DFT results

With r2SCAN+rVV10, we obtain for the reaction MoF6 → MoF5* + F* on bare TiN(100) (1.16 nm² cell) (remark: a structure isn't fully relaxed) a Mo-F distance at the transition state (a bond that the reaction breaks) of 2.56 Å, a lower bound on the transition state's imaginary frequency of 210 cm-1 and a zero-point correction to the transition-state energy (relative to the separated reactants) of 0.00 eV.
With r2SCAN, we obtain for a H interstitial neighboring a vacancy on the W sublattice in 2H-WSe2 (P63/mmc, #194) (2H polytype, at the measured lattice, charge -1, atom: Se with 2 W at 2.48 Å, 2.6 Å from the defect) (remark: the ground state's spin is unsure) a Bader charge of Se (ground state) of -0.51 e and a change in the Bader charge of Se (from the perfect crystal) of 0.03 e.